formula; symmetry; system; functional; remark; result
tetragonal Pt3Cu2(110) surface; P4/m; 12.9 Å film; r²SCAN; -; "average nearest-neighbor distance 2.606 Å; film thickness measured between the outermost atomic centers 11.85 Å; closest atom–atom distance 2.506 Å"
trigonal Sc2O(11-20) surface; P-3m1; 8.0 Å film; PBEsol; -; specific surface energy 1.35 J m⁻²
CoNi3Si4; Pmc21; (010) surface, 11.3 Å film; r²SCAN; -; specific surface energy 2.88 J m⁻²
orthorhombic MgAl2; Fddd; -; r²SCAN; -; "a 5.865 Å; lattice parameter b 5.882 Å; cell parameter along the c axis 24.82 Å"
tetragonal CaMgP; I4/mmm; Zn-for-Mg substitution, 1 in 10; r²SCAN; -; calculated electronic gap between occupied and empty levels 0.000 eV
inverse Heusler Fe2CoGe; -; -; r2SCAN+rVV10; -; ΔHf -0.12 eV per atom
orthorhombic TaVGe; Pnma; -; mBEEF; -; density of states within about 0.4 eV of the Fermi energy 0.430 states/eV per atom
tetragonal Li2BaSiTe4(100) surface; I-42m; 15.0 Å film; SOGGA; -; EA 4.24 eV
orthorhombic CuGeO3; Pmma; Te substituting for Cu, 1 in 8; PET-OMat-S+D3(BJ) (machine-learned potential); not the ground state; energy of substitution 0.93 eV
wolframite-type GaTaO4; P2/c; Ag substituting for Ga, 1 in 4; SCAN0; -; "calculated electronic gap between occupied and empty levels 2.862 eV; total magnetization of the cell 2 Bohr magnetons; maximum site-projected spin moment 0.905 Bohr magnetons"
monoclinic YRhBi2; C2/m; -; PBEsol; -; calculated bandgap energy 0.00 eV
hexagonal AgAuAl2O4(11-20) surface; P-6m2; 7.2 Å film; PBEsol; -; EA 3.86 eV